[r2SCAN on r2SCAN+rVV10 geometries] Nb-doped HfS2 (P3̅m1), 11.1% Nb_Hf, 1.7×10²¹ cm⁻³, layered bulk, neutral dopants in a periodic supercell, undoped r2SCAN+rVV10 lattice parameters, without SOC (remark: not checked against measurements; its carriers are neither clearly free nor bound; the conduction band edge is ill-defined): ΔE on doping (lowest sublevel of the split CB edge, majority spin) = -0.579 eV, percentage spectral weight in the lowest-lying majority-spin level of the split conduction band bottom = 53 %, doping-induced shift of the second-lowest sublevel of the split conduction band edge (majority spin) = 0.331 eV, majority-spin spectral weight of the second-lowest level of the split bottom of the conduction band = 38 %
[r2SCAN+rVV10] polar orthorhombic (Pca21) Hf0.5Zr0.5O2 with Sr on 6.25% of the cation sites and compensating vacancies on 3.12% of the O sites, (001) film, +2% biaxial strain, Hf15Zr15Sr2O62 SQS cell, homogeneous polarization switching via Pbcm with O crossing the cation planes (remark: this method missed its lab check; real films switch at far lower fields): Ec (intrinsic, max. path slope, forward) = 16.6 MV/cm, intrinsic coercive field for backward switching, from the steepest slope of the energy path = 16.8 MV/cm
[PBEsol with a finer k-mesh on r2SCAN+rVV10 geometries] polar o-phase (Pca21) Hf0.5Zr0.5O2 (111) layer between two grounded Rh (111) contacts, 6 cation planes thick, ordered alloy, fcc Rh strained to fit the film, abrupt single-domain model, polarization counted from cubic fluorite, with 1/2 O removed for each outermost cation at its top interface, polarized away from the top interface (remark: not checked against measurements; includes any change in the interface's reconstruction): energy relative to the stoichiometric interface (O2 reference at 0 K, uncorrected) = 3.09 eV per O removed
[r2SCAN] indium phosphide [F-43m], ordered alloy formed by replacing 1 out of every 8 P atoms with C, neutral In8P7C supercell, space group F-43m, (111)[11-2] shear, all other stress components relaxed: change in volume when sheared to 21% strain = -1.5 %, change in volume when sheared to 24.5% strain = -2.1 %, change in volume when sheared to 28% strain = -2.8 %, change in volume when sheared to 31.5% strain = -3.5 %, change in volume when sheared to 35% strain = -4.4 %, change in volume when sheared to 36.8% strain = -4.9 %
[r2SCAN] a Si vacancy near the interface of Si2N2O on Si(001), 9.0 Å into the Si from interface 2, at a site bonded to 4 Si, Fermi level at the VBM of Si, against Si (remark: one site in one model; not checked against measurements): E_f (q = +2) = 4.13 eV
[PBEsol] Co diffusion along the coincidence interface of Cu(111) with Al-terminated wurtzite AlN(0001), 13:9 coincidence cell, rotation angle 13.9°, AlN strained by -2.2% and -2.2% (remark: the same calculation in r2SCAN missed its lab check; an idealized interface): activation energy Q for diffusion parallel to [-101], incl. any defect formation = 2.06 eV, activation energy Q for diffusion parallel to [1-21], incl. any defect formation = 2.06 eV, activation energy difference relative to bulk diffusion, along the easiest direction = -0.30 eV, Qgb,min − Q_bulk + E_seg = -0.38 eV
[r2SCAN] Mo substituting for Si at the tetragonal WSi2(110)/Ti-terminated TiN(111) coincidence interface, 1 solute per 0.71 nm², 4:9 surface unit cell match, twist angle 0.2°, TiN strain 1.2% and 0.4% (remark: not checked against measurements; an idealized interface, with no sites tried inside the TiN; the conductor would break within itself first): impurity segregation energy to the cleaved TiN face from substitutional solution in bulk WSi2 (negative favours segregation) = -0.43 eV
[r2SCAN] Si [Fd-3m], interstitial Hf at the Frank partial of interstitial type, Burgers vector 1/3⟨111⟩, line along ⟨110⟩, fault plane (111), core structure: 5/7 ring, with every atom fourfold, one defect per 15.4 Å of line (remark: this method missed its lab check): defect–dislocation interaction energy, attraction counted as positive, Fermi energy 0.16 eV above the valence band edge = 1.62 eV, defect–dislocation interaction energy, attraction counted as positive, Fermi energy 0.42 eV above the valence band edge = 1.84 eV
[r2SCAN] zirconium nitride [Fm-3m], stretched along [100] with all other stress components relaxed to a constant 4 GPa hydrostatic pressure, stress and strain in excess of their hydrostatic values (remark: past the first instability in r2SCAN): volume change at 10% tensile strain = 6.9 %, volume change at 12.5% tensile strain = 8.6 %, volume change at 15% tensile strain = 10.3 %, volume change at 17.5% tensile strain = 11.9 %
[PBEsol] zincblende boron nitride, complex formed by a N-site vacancy and F incorporated on the N sublattice (V_{N}–F_{N}), most stable configuration on the diffusion path (remark: the pair may not be bound; a rival form or path lies close; not checked against measurements): relaxation volume for q = +3, EF at the VBM = 3.9 Å³, relaxation volume in charge state +3 with the Fermi level at the conduction band minimum = 5.2 Å³
[r2SCAN molecular dynamics] clean (100)-oriented tungsten surface, one impact of a neutral 25 eV He atom, normal incidence, impact parameters 1.63 Å to top-layer W and 1.06 Å to W at depth 1.5 Å, slab at 0 K, depth measured from the topmost host atom, positive inward (remark: one trajectory, not a mean): lattice kinetic energy of the slab at time 379.9 fs = 6.27 eV
[HSE06 on r2SCAN geometries] a-In–Ga–Zn–O with cation ratio In:Ga:Zn = 4:1:1, In atom (bonded to 6 O at 2.11 to 2.54 Å), melt-quench model no. 7, without defects (remark: such values missed their lab check, which had only other elements; a learned potential made the glass): quadrupole coupling constant C_Q of ¹¹⁵In = 185 MHz
[RPBE ΔSCF on r2SCAN+rVV10 geometries] bare (111)-oriented aluminum surface, C atom (in CO; bonded to O, and to 3 Al of the surface) of the adsorbed product of the step Co(C5H5)(CO)* → Co(C5H5)* + CO* (earlier: CoCp(CO)2 dissociates at its bond to CO), at a coverage of 0.91/nm² (remark: not checked against measurements; the product may have lower forms): vacuum-referenced C 1s binding-energy shift ΔEb (adsorbate-free work function φ added) from C attached to O and Co in gaseous (η⁵-C₅H₅)Co(CO)₂ = -4.11 eV
[ωB97M-V/SMD//B3LYP-D4] aqueous In(OH)2(H2O)-OIn(OH)2(H2O) + H2PO4⁻ reaction (In–O cleavage, In2O3 cluster model), 3 additional explicit waters, etchant concentration 1 mol/L, via initial coordination of the entering group to the metal (remark: this method missed its lab check; includes the metal's uptake of water; the metal may hold too few waters; forms with a further bridge, which can be much lower, were left out): G(reactant complex) − G(separated reactants) at 25 °C = -68.4 kJ mol⁻¹, Gibbs free energy of the first transition state (In-O bond formation and H transfer) relative to the separated reactants at 25 °C = -56.4 kJ mol⁻¹, ΔG of the intermediate vs. separated reactants (bond intact, new ligand other than H2O on the metal, 25 °C) = -99.9 kJ mol⁻¹, free energy of the second transition state (In–O bond breaking) relative to the isolated reactants at 25 °C = -56.3 kJ mol⁻¹, Gibbs free energy change from the separated reactants to the product complex at 25 °C = -65.2 kJ mol⁻¹
[r2SCAN] amorphous Ga-Zn mixed oxide with a molar Ga-to-Zn ratio of 1:1, Zn atom (bonded to 4 O; 3.73 Å from the defect) at an O vacancy with one H 2.2 Å away (charge -1; as H on metal; the missing O was bonded to 2 Ga and 2 Zn; the metals nearest to the vacant site are Ga at 1.4 Å, Ga at 1.6 Å, Zn at 2.1 Å, Zn at 2.6 Å and Zn at 2.7 Å) (remark: such values missed their lab check; a learned potential made the glass; metals trap two of the electrons): ⁶⁷Zn NMR quadrupolar coupling parameter C_Q = -23.0 MHz, quadrupolar asymmetry parameter ηQ = 0.73
[PBEsol on HSE06 geometries] monoclinic zirconia, complex formed by Ti incorporated on the Zr sublattice and Si incorporated on the Zr sublattice (Ti_{Zr}–Si_{Zr}), charge +1, spin 1/2, about C1 symmetry, nucleus: Zr with 7 O at 2.04 to 2.28 Å, 2.18 Å from the atom with the most spin (remark: a lower, rearranged state exists; the isotropic part is numerically unsure by about 3 MHz; the isotropic part lacks core polarization): ⁹¹Zr isotropic hyperfine coupling constant = 5.73 MHz